First-principles data

formula & space group & case & theory & remark & result & observed \\
\hline
InSbTe$_3$ & - & 2D sheet, +2% uniaxial strain along a shortest lattice vector, other dimensions held & DFT-PBEsol & doubtful & ionisation energy 4.90 eV & - \\
ZrSSe & - & 2D sheet & DFT-PBE & - & calculated lowest direct bandgap 1.263 eV & - \\
ordered In$_{0.875}$Ga$_{0.125}$As & Pm & -2.25% biaxial strain in the (001) plane & DFT-PBE & - & volume 28.3 A^3/atom & - \\
SrPbSn$_2$O$_6$ & P4/mmm & - & DFT-PBEsol & - & lowest optical-branch frequency at the BZ center (negative for an imaginary mode) -90.53 1/cm & - \\
Ba$_2$SrZr$_3$O$_9$ & Pmm2 & - & DFT-PBEsol & - & effective mass of electrons 0.57 m0 & - \\
MgZn2-type CaLi$_2$ & - & - & DFT-PBEsol & - & electronic density of states near the Fermi level (within about 0.4 eV) 0.711 states/eV per atom; Hill-averaged shear modulus G$_H$ 8.41 GPa; polycrystalline Young's modulus (Hill) 21.51 GPa; C11 28.29 GPa; C12 11.59 GPa; C13 8.88 GPa & - \\
TiWTaC3 & P3m1 & - & DFT-PBEsol & - & electronic density of states near the Fermi level (within about 0.2 eV) 0.343 states/eV per atom & - \\
B20 manganese monosilicide & - & -0.5% biaxial strain in the (001) plane & DFT-PBE & - & electronic density of states near the Fermi level (within about 0.2 eV) 0.608 states/eV per atom; spin polarisation of the electronic states near the Fermi level -53.06 %; largest single-site spin moment (m$_{max}$) 1.015 μB; energy difference ΔE with respect to the unstrained lattice 0.934 meV atom⁻¹; mean in-plane stress (negative in compression) -2.244 GPa & unstrained MnSi (B20, P213): ordered moment 0.4 μB (for Mn, approximate, helical ordered state) \\